Fe4Ni5 [I4/mmm], (100) surface, 3.8 Å film by HISS -> calculated band gap 0.0 eV
Zr4Ti2Ni9 [Cm] by PBEsol -> calculated band gap 0.0 eV
Na1 Rb1 S2 Zn1(100) [C2/c], 10.1 Å film by r²SCAN+SOC -> calculated band gap 2.1 eV
Cr1 H6 Sc2(111) [Fm-3m], 11.2 Å film by PBEsol -> calculated band gap 0.8 eV
ordered Sr0.8Ca0.2O(110) [I4/m], 22.6 Å film by r2SCAN -> calculated band gap 2.7 eV
Ga2 Ti2 Y1(100) [I4/mmm], 6.0 Å film by HSE06 -> calculated band gap 0.0 eV
Co1 S4 Ti2 [C2/m] by r²SCAN+rVV10 -> calculated band gap 0.0 eV
In7 Mg2(0001) [P-31m], 21.9 Å film by PBEsol -> calculated band gap 0.0 eV
bismuth vanadate(010) [Pbcn], 17.8 Å film by rMS-RPBEl -> calculated band gap 2.9 eV
rutile (titanium dioxide) by r2SCAN -> calculated band gap 2.2 eV [expt.: band gap 3.1 eV (rutile)]
Ag1 Cu8 [R-3] by r²SCAN+SOC -> calculated band gap 0.0 eV
Al7 Ca3 Mg2(100) [C2/m], 9.2 Å film by HSE03 -> calculated band gap 0.0 eV
Au3Cu [Pm-3m], (311) surface, 3.6 Å film by PBEsol -> calculated band gap 0.0 eV [expt.: bulk Au3Cu (ordered L1_2, Pm-3m): band gap 0 eV (metallic, no gap)]
Al1 B6 Hf2, film with its surfaces parallel to the (10-10) planes, about 9 Å thick ({11-20} on the underlying hexagonal axes), with Ti for the outermost Hf by HSEsol+SOC -> calculated band gap 0.0 eV
ZrNb2WN4 [P3m1] by HSE06 -> calculated band gap 0.0 eV
Ni1 O6 Ru1 Sr1(11-20) [P312], 5.0 Å film by HSE06 -> calculated band gap 1.9 eV